Q: What does r²SCAN+rVV10 give for Dy3CdO2B2H8Br4F (P3, trigonal) (remark: or more)?
A: The electron effective mass in the heaviest direction is 50 m_0 and the highest hole effective mass in any crystal direction is 50 m_0.

Task: estimate the r²SCAN+rVV10 result for CaMg2Mn2C5N10 (P-1, triclinic) (remark: or more).
Answer: electron effective mass in the heaviest direction 50 m_0 and highest hole effective mass in any crystal direction 50 m_0

Task: estimate the a calculation of effective masses (r²SCAN on HSE06's structure, without spin-orbit coupling) result for ordered LiGa0.8Al2.2O2N2 (Pmc2_1, orthorhombic) (remark: or more).
Answer: electron effective mass in the heaviest direction 50 m_0

Q: What does DFT-r2SCAN give for Si9O17 (P3_1, trigonal) (remark: or more)?
A: The electron effective mass in the heaviest direction is 50 m_0 and the highest hole effective mass in any crystal direction is 50 m_0.

Q: What does r²SCAN+rVV10 give for SrNa2TeI2 (P4/nmm, tetragonal) (remark: or more)?
A: The electron effective mass in the heaviest direction is 50 m_0 and the highest hole effective mass in any crystal direction is 50 m_0.

Task: estimate the DFT-r2SCAN result for Ca23HgSb8(BO3)8 (P3) (remark: or more).
Answer: electron effective mass in the heaviest direction 50 m_0

Q: What does a calculation of effective masses (r²SCAN on HSE06's structure, without spin-orbit coupling) give for Ta4Na6O13 (P2_1, monoclinic) (remark: or more)?
A: The electron effective mass in the heaviest direction is 50 m_0 and the highest hole effective mass in any crystal direction is 50 m_0.